* α-cristobalite SiO2(101) with 4.9 single silanols per nm², O atom (in C5O5W; bonded to C; 4.8 Å above the adsorbate-free surface's top heavy atom) of the adsorbed product of the step W(CO)6 → W(CO)5* + CO, coverage 0.61 per nm²: r2SCAN+rVV10 (remark: the product may have lower forms) bond length O-C 1.15 Å
* Si0.5Ge0.5(100)-(2×1) with the dangling bond of every dimer atom saturated by one H, O atom (in C4H9O; bonded to C, and to Si of the surface) of reacted tBuOH (split into C4H9O (on Si) and H (on Ge)), adsorbed at a surface density of 0.82 × 10¹⁴ per cm²: r2SCAN+rVV10 (remark: one random arrangement of the alloy; other products may be lower) bond length O-C 1.45 Å, bond length O-Si (to the surface) 1.64 Å, height above the adsorbate-free surface's top heavy atom 1.5 Å
* fluorinated anatase TiO2(101), with 5.2 terminal F and 5.2 bridging F per nm², O atom (bonded to C, and to Ti of the surface) of intact adsorbed acetylacetone (enol), coverage 0.86 per nm²: r2SCAN+rVV10 (remark: a bond of the surface opens) bond length O-C 1.26 Å, bond length O-Ti (to the surface) 2.05 Å, height above the adsorbate-free surface's top heavy atom 0.5 Å
* bare zinc-blende ZnS(110), O atom (bonded to C, and to Zn of the surface; accepting an H bond from O) of intact adsorbed acetylacetone (enol), adsorbed at a surface density of 0.82 × 10¹⁴ per cm²: r2SCAN+rVV10 bond length O-C 1.27 Å, bond length O-Zn (to the surface) 2.13 Å, hydrogen-bond length from H to its acceptor (accepted from O) 1.59 Å, height above the adsorbate-free surface's top heavy atom 1.3 Å
* cubic C (Fd-3m, cubic), Sn at a substitutional site neighboring O at a substitutional site, charge state -2, C1 symmetry, close to Cs: HSE06 at r2SCAN's lattice bond length O-C (at the defect) 1.258 Å